At the r2SCAN+D3(BJ) level, a neutral Va_{Se} center in tetradymite-type Sb2SeTe2 (R-3m) (pure-element reservoirs, 35-atom supercell) (remark: doubtful: it includes the strain energy of another functional's geometry) shows a formation energy E_f of 2.03 eV.
According to PBEsol, Ti2N2O (Cmc2_1) (remark: doubtful: it includes the strain energy of another functional's geometry) has a formation enthalpy of -1.84 eV per atom.
According to PET-OMAD-S (machine-learned potential), In8AsP3Sb4 (P3m1) has a formation enthalpy of -0.09 eV per atom.
At the PBE level, a Sc_{Nb} center in NbWS4 (niobium tungsten sulfide) (P-6m2) (with 25% scandium) (remark: doubtful: the average over energy may be far from the value at the Fermi level itself, and can even change the other way) shows a density of electronic states g(E) within roughly 0.4 eV on either side of the Fermi level of 0.272 states/eV per atom.
According to LDA, a neutral N vacancy (site 3 of 4) in alpha-Si3N4 (P31c) (28-atom cell) (remark: doubtful) has a total spin magnetic moment of the cell of 0.500 μ_B and a largest local magnetic moment (spin contribution) of 0.153 μ_B.
According to r2SCAN, the (11-20) surface of TaWC (P3m1) (4.6 Å film) has a density of electronic states g(E) within roughly 0.2 eV on either side of the Fermi level of 0.698 states/eV per atom.
According to LDA, θ-Al2Cu (I4/mcm) has a density of electronic states g(E) within roughly 0.4 eV on either side of the Fermi level of 0.344 states/eV per atom.
At the MS2 level, face-centered cubic platinum shows a density of electronic states g(E) within roughly 0.2 eV on either side of the Fermi level of 1.826 states/eV per atom and an avg. Fermi velocity vF of 4.170 10⁵ m/s.